Computed values

formula  space group  system  functional  result
Ag-Ti-Pt compound AgTiPt6  P4/mmm  -  r2SCAN  density 17.93 g/cm^3; mean nearest-neighbour (NN) spacing 2.748 angstrom; a-axis length 3.943 angstrom; lattice constant c 7.901 angstrom; mean distance d_avg of the 12 nearest atoms from the Ag site 2.828 angstrom
Mn-Co compound MnCo7  Fm-3m  (001) plane strained biaxially by -1%  PBEsol  density 9.441 g/cm^3; mean nearest-neighbour (NN) spacing 2.424 angstrom; minimum distance from Mn to its nearest neighbors 2.424 angstrom; longest Mn bond length in the first coordination shell 2.449 angstrom; εzz (z normal to the (001) plane) 1.064 %